Computed values

* cubic Y2O3 in Ia-3, Zn on Y's site, charge +2, spin 3/2, on the Y site with 6 O at a mean 2.28 Å, about C3 symmetry, nucleus: Y with 6 O at 2.22 to 2.33 Å, 2.3 Å from the atom with the most spin, mean of 3 alike: PBEsol on HSE06 geometries (remark: a lower, rearranged state exists; the ground state is unsure) net spin on the atom (in its Voronoi cell) -0.007 electrons
* 3C-SiC in F-43m, vanadium substituting for Si, lowest-energy configuration for each charge state: r2SCAN meta-GGA (remark: not checked against measurements) transition level above valence band (+1/0) 1.07 eV, pressure coefficient of the transition level's height above the valence band (+1/0) 11 meV/GPa, pressure coefficient of the transition level's depth below the conduction band (+1/0) -13 meV/GPa
* freestanding ZrO₂ membrane with (001) faces and 6 cation layers, derived from the monoclinic P21/c polymorph, Lu-doped on Zr sites in a 2×1 cell, 2 Lu and 1 O vacancy per 54 Å² cell, bare, dopants in the middle layers: one-shot HSE06 on r2SCAN+rVV10 orbitals and geometries (remark: not checked against measurements; the doped film is only metastable) solution energy (taking up bixbyite Lu2O3 and giving off monoclinic ZrO2) 0.572 eV per Lu
* ordered Hf₀.₅Zr₀.₅O₂ in Pc, Sr substituting for Hf complexed with W substituting for Hf (Sr_{Hf}–W_{Hf}), polar orthorhombic phase, Hf and Zr in alternate (001) planes, charge +1, spin 1/2, about C1 symmetry, nucleus: Sr with 8 O at 2.31 to 3.04 Å, part of the defect, 2.32 Å from the atom with the most spin: HSE06 hybrid DFT (remark: this charge is never the stable one) net f spin on the atom (in its PAW sphere) 0.003 electrons
* rutile SnO2 in P42/mnm, Cr on Sn's site, neutral, 2 unpaired electrons, 1e20 defects/cm³: r2SCAN + T-matrix and Boltzmann transport (remark: this method missed its lab check; leaves out scattering by the defect's spin or reorientation) lattice thermal conductivity at 300 K (perpendicular to c) 34.5 W/(m K), lattice thermal conductivity at 300 K (along c) 48.4 W/(m K)
* amorphous phase of In-Ga-Zn-O with 2:3:1 cation stoichiometry, Ga atom (bonded to 5 O at 1.87 to 2.01 Å), quenched, defect-free, sample ID 3: r2SCAN meta-GGA (remark: such values missed their lab check; a learned potential made the glass) quadrupole coupling C_Q of ⁷¹Ga -7.5 MHz, field-gradient asymmetry η 0.32
* freestanding Hf₀.₅Zr₀.₅O₂ membrane with (001) faces and 6 cation layers, derived from the monoclinic P21/c polymorph, 2×1 cell with Hf and Zr in alternating planes, unpassivated surfaces, 1 Sr replacing Hf and 1 O vacancy per 53-Å² cell, dopants in cation layer 2 counted from the side with the lower vacuum level before doping: r2SCAN on r2SCAN+rVV10 geometries (remark: not checked against measurements; includes a lasting rearrangement of the host) solution energy (taking up rock-salt SrO and giving off monoclinic HfO2) 0.424 eV per Sr, change on doping in the vacuum-level step (face with the higher vacuum level before doping minus face with the lower vacuum level before doping) 0.44 eV
* amorphous gallium-zinc oxide (2:1 Ga:Zn), O atom (bonded to 3 Ga; 2.85 Å from the defect) at an O vacancy (charge 0; the missing O was bonded to 2 Ga and 1 Zn; nearest metals Ga at 1.4 Å, Ga at 1.7 Å, Zn at 2.3 Å, Ga at 3.1 Å and Ga at 3.1 Å): r2SCAN meta-GGA (remark: such values missed their lab check; a learned potential made the glass) quadrupole coupling C_Q of ¹⁷O 6.11 MHz, field-gradient asymmetry η 0.30
* gaseous C5Me5H, name: pentamethylcyclopentadiene: binary-encounter-Bethe (BEB) theory on G0W0 levels//ωB97X-D3(BJ) (remark: not checked against measurements) total electron-impact ionization cross section at 8 eV 0.117 Å², total electron-impact ionization cross section at 10 eV 0.661 Å², total electron-impact ionization cross section at 12 eV 1.58 Å², total electron-impact ionization cross section at 15 eV 4.17 Å², total electron-impact ionization cross section at 20 eV 10.4 Å², total electron-impact ionization cross section at 30 eV 19.3 Å²
* NH₂NH_ad on the ruthenium (10-15) facet already bearing Cp ligands at a surface density of 1.8 nm⁻², periodic surface cell of 1.69 square nanometres: RPBE//rev-vdW-DF2 (remark: the same calculation in rev-vdW-DF2 missed its lab check on clean surfaces; the clean surface was searched harder than the layer; the clean surface's cell may differ in width) change in adsorption energy from the clean surface (positive if weaker) 0.28 eV
* bare monoclinic-phase ZrO₂ (-111) substrate, surface O atom (bonded to 3 Zr, and to Cl of the adsorbate; 0.5 Å below the adsorbate-free surface's top heavy atom) beside intact adsorbed ClF3, areal coverage of 0.75 per square nanometer: r2SCAN ΔSCF on r2SCAN+rVV10 geometries (remark: its lab check passed, but had no case like this; at best metastable, as a reacted form is lower) core-level O 1s binding energy (from the vacuum level of the adsorbate-free surface, calibrated to one measured line) 535.97 eV, core-level O 1s binding-energy shift (relative to the substrate's own line) 0.82 eV, initial-state part of the O 1s shift (relative to the substrate's own line) 0.90 eV, final-state (screening) part of the O 1s shift (relative to the substrate's own line) -0.08 eV
* hydroxylated MgO(111), with 13.1 bridging OH per nm², surface O atom (bonded to 3 Mg, and to B of the adsorbate; 0.3 Å above the adsorbate-free surface's top heavy atom) beside intact adsorbed BCl3, coverage 1.09 per nm²: r2SCAN ΔSCF on r2SCAN+rVV10 geometries (remark: its lab check passed, but had no case like this; a bond of the surface opens) core-level O 1s binding energy (from the vacuum level of the adsorbate-free surface, calibrated to one measured line) 533.61 eV, core-level O 1s binding-energy shift (relative to the substrate's own line) 1.38 eV, initial-state part of the O 1s shift (relative to the substrate's own line) 1.20 eV, final-state (screening) part of the O 1s shift (relative to the substrate's own line) 0.18 eV